{"compound": "FeScCl6", "system": "two-dimensional structure, ε_biax = +1% in plane", "method": "PW91", "remark": "doubtful", "effective mass of electrons [m0]": 3.72}